| crystal | symmetry | case | functional | remark | result |
|---|---|---|---|---|---|
| β-Si₃N₄(0001) with 6.0 OH/nm² and 6.0 NH/nm² | - | band of the N-H stretch of hydrogen-bonded NH bonded to two Si (one mode per cell) at the reacting site after the step O-H* + Hf(NMe2)4 → O-Hf(NMe2)3* + HNMe2, A_cell = 1.5 nm² | r2SCAN+rVV10 | such values missed their lab check in r2SCAN+rVV10; the product may have lower forms | harmonic vibrational frequency 3528 cm⁻¹; vibrational wavenumber in the harmonic approximation with hydrogen exchanged for deuterium 2577 cm⁻¹ |
| hydroxylated (101) face of α-cristobalite SiO₂ with 4.9 OH nm⁻² present as single silanols | - | band of the bend of OH bonded to Si (mixed with the Si-O stretch of OH bonded to Si; motion of the slab's own bonds; the higher in wavenumber of 2 such; 4 modes per cell) at the reacting site before the step O-SiMe3* + WF6 → O-WF5* + SiMe3F (earlier: SiMe3(NMe2) binds at O-H and loses NMe2 as HNMe2), A_cell = 1.6 nm² | rev-vdW-DF2 | such values missed their lab check in r2SCAN+rVV10 | intensity-weighted ⟨ν̃_harm⟩ 974 cm⁻¹ |
| polar orthorhombic HfO₂ | Pca2₁, no. 29 | C_O center, charge -2, at a 4-fold site of O, C1 symmetry, local vibrational mode: the only one | PBEsol at r2SCAN's lattice | its lab check passed, but had no case like this | harmonic frequency 847 cm⁻¹ |
| 3C-SiC | F4̄3m, no. 216 | nearest-neighbor C_Si–Hᵢ pair, 3C polytype, charge +1, C3v symmetry, local vibrational mode: the 3rd highest of 4, mostly of atoms other than the defect's H and C, in a phonon gap | RPBE at r2SCAN's lattice | its lab check passed, but had no case like this | harmonic mode frequency ω (90-site supercell, Brillouin zone sampled at one point) 666 cm⁻¹ |
| zinc-blende GaP | F-43m | N on P's site next to Si on Ga's site, charge -1, Cs symmetry, local vibrational mode: the highest of 8, shared by the defect's N and Si | PBEsol at r2SCAN's lattice | - | harmonic mode frequency ω (64-site supercell, Brillouin zone sampled at one point) 789 cm⁻¹ |
| cubic Y₂O₃ | - | nearest-neighbor Ge_Y–Si_Y pair, charge 0, C1 symmetry, local vibrational mode: the 2nd highest of 4, mainly a stretch of O-Si | r²SCAN | its lab check passed, but had no case like this | harmonic frequency 789 cm⁻¹; harmonic wavenumber for ²⁸Si → ³⁰Si isotopic substitution at the Si atom of the defect 781 cm⁻¹; ¹⁸O-labelled mode wavenumber in the harmonic approximation (label replacing one ¹⁶O at 1.68 Å from the Si of the defect) 760 cm⁻¹ |
| bare (111)-oriented Ir | - | band of the bend of CH bonded to two C and Ru (the 5th highest in wavenumber of 6 such; 2 modes per cell) at the reacting site after the step RuCp2 → Ru(C5H5)* + C5H5*, A_cell = 1.0 nm² | rev-vdW-DF2 | such values missed their lab check in r2SCAN+rVV10; the product may have lower forms | intensity-weighted ⟨ν̃_harm⟩ 865 cm⁻¹ |
| bare Rh(111) | - | band of the umbrella of CH3 bonded to O (one mode per cell) at the reacting site before the step OMe* → O* + CH3* (earlier: OMe is adsorbed alone), 1.0 nm² cell | rev-vdW-DF2 | such values missed their lab check in r2SCAN+rVV10 | harmonic vibrational frequency 1395 cm⁻¹ |
| bare Si(100), with buckled dimers (p(2×2)) | - | band of the rock of CH3 bonded to N (mixed with the bend of CH bonded to two C and Hf; antisymmetric N-C stretch of CH3 bonded to N; the 2nd highest in wavenumber of 3 such; 8 modes per cell) at the reacting site after the step HfCp(NMe2)3 → Hf(C5H5)(NMe2)2* + NMe2*, 1.2 nm² cell | rev-vdW-DF2 | the product may have lower forms | intensity-weighted ⟨ν̃_harm⟩ 1095 cm⁻¹ |
| Ru(0001) + 1/4 ML O (hcp hollows, 2×2) | - | band of the bend of CH bonded to two C and Pt (mixed with the C-C stretch of CH bonded to two C and Pt; the 3rd highest in wavenumber of 5 such; 3 modes per cell) at the reacting site after the step Pt(MeCp)Me3 → C9H15Pt* + H* (Pt(MeCp)Me3 dissociates at a C-H bond of the ring's methyl), A_cell = 1.0 nm² | GGA-PBEsol | such values missed their lab check in r2SCAN+rVV10; the product may have lower forms | intensity-weighted ⟨ν̃_harm⟩ 1021 cm⁻¹ |
| ZnS(110) (B3 structure) with a partially dissociated H₂S layer (1:1 with surface Zn, one-third present as SH + H) | - | band of the Zn-S stretch of SH bonded to Zn (one mode per cell) at the reacting site before the step S-H* + MoO2Cl2 → S-MoO2Cl* + HCl, A_cell = 1.2 nm² | rev-vdW-DF2 | less sure, as it couples to atoms that were held | harmonic vibrational frequency 298 cm⁻¹ |
| bare Co(0001) | - | band of the bend of NH bonded to C and two Co (the 3rd highest in wavenumber of 3 such; one mode per cell) at the reacting site after the step aniline → NHPh* + H* (aniline dissociates at a bond to H), 0.8 nm² cell | r2SCAN+rVV10 | such values missed their lab check in r2SCAN+rVV10; the product may have lower forms | harmonic vibrational frequency 684 cm⁻¹ |
| hydroxylated α-Al2O3(0001), with 15.3 bridging OH per nm² | - | band of the Al-O stretch of OH bonded to two Al and Hf (mixed with the motion of the slab's own bonds; antisymmetric Al-O stretch of OH bonded to two Al; the lower in wavenumber of 2 such; one mode per cell) at the reacting site before the step O-H* + (O)2HfCl2* → (O)3HfCl* + HCl (earlier: HfCl4 binds at O-H and loses Cl as HCl, then the grafted group loses Cl as HCl to another O-H), 1.4 nm² cell | GGA-PBEsol | such values missed their lab check in r2SCAN+rVV10; less sure, as it couples to atoms that were held | harmonic vibrational frequency 589 cm⁻¹ |
| bare (110)-oriented W | - | band of the C-C stretch of CH bonded to two C and W (mixed with the bend of CH bonded to two C and W; bend of CH bonded to two C and two W; the 3rd highest in wavenumber of 3 such; one mode per cell) at the reacting site after the step aniline → NHPh* + H* (aniline dissociates at a bond to H), A_cell = 1.1 nm² | GGA-PBEsol | such values missed their lab check in r2SCAN+rVV10; the product may have lower forms | harmonic vibrational frequency 876 cm⁻¹ |
| α-quartz GeO₂ | P3₁21, no. 152 | nearest-neighbor Hf_Ge–Si_Ge pair, charge 0, C1 symmetry, local vibrational mode: the 2nd highest of 9, mainly a stretch of O-Si | r²SCAN | its lab check passed, but had no case like this; may lie within the host's longitudinal optical band | harmonic frequency 1024 cm⁻¹; harmonic wavenumber for ²⁸Si → ³⁰Si isotopic substitution at the Si atom of the defect 1020 cm⁻¹ |
| amorphous InGaZnO₄ surface carrying 6.9 × 10¹⁴ OH/cm² | - | band of the Zn-O stretch of O bonded to Al and two Zn (2 modes per cell) at the reacting site after the step O-H* + O-AlCl2* → (O)2AlCl* + HCl (earlier: AlCl3 monomer binds at O-H and loses Cl as HCl), A_cell = 1.2 nm² | r2SCAN+rVV10 | such values missed their lab check in r2SCAN+rVV10; one small patch, and a learned potential made the glass; other bonds also changed, which the equation doesn't show; the product may have lower forms | intensity-weighted ⟨ν̃_harm⟩ 508 cm⁻¹; vibrational wavenumber in the harmonic approximation with hydrogen exchanged for deuterium 499 cm⁻¹ |
| otherwise Cl-covered Ge(001)-2×1 | - | band of the umbrella of SiH3 bonded to Ge (one mode per cell) at the reacting site after the step SiH4(g) → SiH3* + H* (at the two atoms of one dimer (bare Ge and bare Ge)), 2.6 nm² cell | r2SCAN+rVV10 | the product may have lower forms | harmonic vibrational frequency 838 cm⁻¹; vibrational wavenumber in the harmonic approximation with hydrogen exchanged for deuterium 619 cm⁻¹ |
| wurtzite GaN | P63mc | B on Ga's site next to interstitial F, charge -1, C3v symmetry, local vibrational mode: the 2nd highest of 7 | r²SCAN | - | harmonic frequency 829 cm⁻¹; harmonic wavenumber ν̃ after ¹¹B → ¹⁰B isotope substitution of the defect boron atom 833 cm⁻¹; harmonic vibrational frequency with one ¹⁴N atom 2.16 Å from the defect's F replaced by ¹⁵N 823 cm⁻¹ |
| Mo(110), with half a layer of O in threefold hollows (2×1) | - | band of the in-plane vibration of H bonded to three Mo (the lower in wavenumber of 2 such; one mode per cell) at the reacting site after the step N2H4 → NHNH2* + H* (N2H4 dissociates at a bond to H), 1.1 nm² cell | r2SCAN+rVV10 | such values missed their lab check in r2SCAN+rVV10; the product may have lower forms | harmonic vibrational frequency 478 cm⁻¹; vibrational wavenumber in the harmonic approximation with hydrogen exchanged for deuterium 340 cm⁻¹ |
| HfSiO4 | I41/amd | P on Si's site next to Ti on Hf's site, charge -1, Cs symmetry, local vibrational mode: the only one, mainly a stretch of O-P | HSE06 at r2SCAN's lattice | its lab check passed, but had no case like this; may lie within the host's longitudinal optical band | harmonic frequency 1172 cm⁻¹ |